Calculations on CuBC4N4 (P-43m) (-1.2% biaxial strain in the (111) plane) with PET-OMAD-S (machine-learned potential) yield an E_strained − E_unstrained of 0.734 meV/atom and an average in-plane stress (σxx + σyy)/2 (tensile > 0) of -0.699 GPa.

With r²SCAN, we obtain for cubic CdO2 (-3.6% biaxial strain in the (110) plane) an E_strained − E_unstrained of 16.48 meV/atom and an average in-plane stress (σxx + σyy)/2 (tensile > 0) of -5.822 GPa.

With GFN1-xTB (tight binding), we obtain for TiS3 (Cmcm) (+0.75% biaxial strain in the (010) plane) (remark: doubtful: it relaxed to a cell whose proportions differ from the given one's by over 8%) an E_strained − E_unstrained of 0.926 meV/atom and an average in-plane stress (σxx + σyy)/2 (tensile > 0) of 1.212 GPa.

With MACE-MPA-0 (machine-learned potential), we obtain for YCuMnGe2 (I-4m2) (-0.75% uniaxial strain along [110]) an E_strained − E_unstrained of 0.398 meV/atom and an applied uniaxial stress (σ > 0 for tension) of -0.977 GPa.

With GGA-PBEsol, we obtain for ordered Cs0.25Rb0.75HSe (P1) (-3% uniaxial strain along [100], other dimensions held) an E_strained − E_unstrained of 2.741 meV/atom and an applied uniaxial stress (σ > 0 for tension) of -1.074 GPa.

With rSCAN, we obtain for GaAlBP3 (P3m1) (+1.5% biaxial strain in the (0001) plane, other dimensions held) an E_strained − E_unstrained of 5.512 meV/atom and an average in-plane stress (σxx + σyy)/2 (tensile > 0) of 3.331 GPa.

Calculations on BaGeAs2O8 (C2/m) (+1% biaxial strain in the (001) plane) with r²SCAN yield an E_strained − E_unstrained of 1.683 meV/atom and an average in-plane stress (σxx + σyy)/2 (tensile > 0) of 1.897 GPa.

With DFT-LDA, we obtain for LuSc3S4F4 (I4mm) (+2.25% biaxial strain in the (110) plane) an E_strained − E_unstrained of 8.818 meV/atom and an average in-plane stress (σxx + σyy)/2 (tensile > 0) of 4.678 GPa.

Calculations on SrCa4CdSe6 (C2/m) (-3.6% biaxial strain in the (010) plane, other dimensions held) with mBEEF yield an E_strained − E_unstrained of 30.02 meV/atom and an average in-plane stress (σxx + σyy)/2 (tensile > 0) of -5.343 GPa.

Calculations on Cs2CaI4 (I4/mmm) (+0.8% biaxial strain in the (001) plane) with GGA-PBEsol yield an E_strained − E_unstrained of 0.554 meV/atom and an average in-plane stress (σxx + σyy)/2 (tensile > 0) of 0.220 GPa.

Calculations on MgCO3 (P321) (+2% uniaxial strain along [0001], other dimensions held) with PET-MAD-S 1.6 (machine-learned potential) yield an E_strained − E_unstrained of 1.905 meV/atom and an applied uniaxial stress (σ > 0 for tension) of 3.196 GPa.

With r²SCAN, we obtain for alpha-PbO2-type GeO2 (Pbcn) (-1.5% biaxial strain in the (001) plane) an E_strained − E_unstrained of 6.426 meV/atom and an average in-plane stress (σxx + σyy)/2 (tensile > 0) of -7.728 GPa.

With r²SCAN, we obtain for Sc2InAlN4 (R-3m) (-1.5% biaxial strain in the (0001) plane) an E_strained − E_unstrained of 8.474 meV/atom and an average in-plane stress (σxx + σyy)/2 (tensile > 0) of -8.111 GPa.

With PET-OMat-S (machine-learned potential), we obtain for ordered CdSe0.2Te0.8 (R3m) (-3% biaxial strain in the (0001) plane, other dimensions held) an E_strained − E_unstrained of 17.63 meV/atom and an average in-plane stress (σxx + σyy)/2 (tensile > 0) of -2.875 GPa.

Calculations on Zr2N2O (I4/mmm) (-0.8% biaxial strain in the (001) plane) with LAK yield an E_strained − E_unstrained of 1.686 meV/atom and an average in-plane stress (σxx + σyy)/2 (tensile > 0) of -1.648 GPa.

Calculations on ordered In0.5Al0.5P (P-4m2) (+3% biaxial strain in the (001) plane, other dimensions held) with PET-OMat-S+D3(BJ) (machine-learned potential) yield an E_strained − E_unstrained of 20.57 meV/atom and an average in-plane stress (σxx + σyy)/2 (tensile > 0) of 4.540 GPa.

Calculations on orthorhombic YInO3 (+3% biaxial strain in the (001) plane, other dimensions held) with r²SCAN yield an E_strained − E_unstrained of 26.17 meV/atom and an average in-plane stress (σxx + σyy)/2 (tensile > 0) of 10.05 GPa.

With GGA-PBEsol, we obtain for ordered Hf0.5Ti0.5SiO4 (C222) (-1.5% uniaxial strain along [010]) an E_strained − E_unstrained of 1.630 meV/atom and an applied uniaxial stress (σ > 0 for tension) of -3.251 GPa.

With BEEF-vdW, we obtain for ordered LiSn0.5Ge0.5Se1.5S0.5 (Cm) (+1.6% biaxial strain in the (100) plane, other dimensions held) an E_strained − E_unstrained of 3.076 meV/atom and an average in-plane stress (σxx + σyy)/2 (tensile > 0) of 1.199 GPa.

With vdW-DF-cx, we obtain for TaPtSe3Te (Cm) (-3.6% biaxial strain in the (100) plane) an E_strained − E_unstrained of 25.44 meV/atom and an average in-plane stress (σxx + σyy)/2 (tensile > 0) of -4.913 GPa.

Calculations on RbAg3Te2 (P-3m1) (+1.6% biaxial strain in the (0001) plane, other dimensions held) with MACE-MPA-0 (machine-learned potential) (remark: doubtful: it relaxed to a cell whose proportions differ from the given one's by over 8%) yield an E_strained − E_unstrained of 1.748 meV/atom and an average in-plane stress (σxx + σyy)/2 (tensile > 0) of 0.443 GPa.

With GGA-PBEsol, we obtain for Ti2NbV2Fe (C2/m) (-1.5% biaxial strain in the (100) plane) an E_strained − E_unstrained of 5.682 meV/atom and an average in-plane stress (σxx + σyy)/2 (tensile > 0) of -4.082 GPa.

With GGA-PBEsol, we obtain for Sc4In3N7 (R3m) (-1.5% uniaxial strain along [0001]) an E_strained − E_unstrained of 2.802 meV/atom and an applied uniaxial stress (σ > 0 for tension) of -5.062 GPa.

With PET-MAD-S 1.6+D3(BJ) (machine-learned potential), we obtain for ordered Ga0.5Al0.5N (P4/mmm) (-1.5% uniaxial strain along [100]) an E_strained − E_unstrained of 3.086 meV/atom and an applied uniaxial stress (σ > 0 for tension) of -7.699 GPa.

With rev-vdW-DF2, we obtain for Al2S2IBr (Cm) (+1.2% shear strain between [010] and [100]) an E_strained − E_unstrained of 0.105 meV/atom and a shearing stress of 0.099 GPa.

Calculations on ordered GaP0.6Sb0.4 (R3m) (+3% biaxial strain in the (11-20) plane) with PET-OMat-S (machine-learned potential) yield an E_strained − E_unstrained of 16.59 meV/atom and an average in-plane stress (σxx + σyy)/2 (tensile > 0) of 3.441 GPa.

With MACE-MPA-0+D3(BJ) (machine-learned potential), we obtain for AgNCO (Cmcm) (-2% biaxial strain in the (100) plane) an E_strained − E_unstrained of 2.878 meV/atom and an average in-plane stress (σxx + σyy)/2 (tensile > 0) of -1.484 GPa.

Calculations on Rb2BiSbO4 (C2) (+1.5% uniaxial strain along [100]) with GGA-PBEsol yield an E_strained − E_unstrained of 0.485 meV/atom and an applied uniaxial stress (σ > 0 for tension) of 0.500 GPa.

With rVV10, we obtain for dehydroxylated pyrophyllite (Al2Si4O11) (+2.25% biaxial strain in the (001) plane) an E_strained − E_unstrained of 12.09 meV/atom and an average in-plane stress (σxx + σyy)/2 (tensile > 0) of 6.710 GPa.

With DFT-LDA, we obtain for ScZn2SbO6 (R3) (+3.6% uniaxial strain along [0001], other dimensions held) an E_strained − E_unstrained of 11.16 meV/atom and an applied uniaxial stress (σ > 0 for tension) of 8.930 GPa.

Calculations on GeSi2 (Imma) (-2% biaxial strain in the (001) plane) with Tersoff (force field) yield an E_strained − E_unstrained of 7.869 meV/atom and an average in-plane stress (σxx + σyy)/2 (tensile > 0) of -3.063 GPa.

Calculations on 1T-HfSe2 (-0.8% uniaxial strain along [1-100]) with r2SCAN+D3(BJ) yield an E_strained − E_unstrained of 0.610 meV/atom and an applied uniaxial stress (σ > 0 for tension) of -0.969 GPa.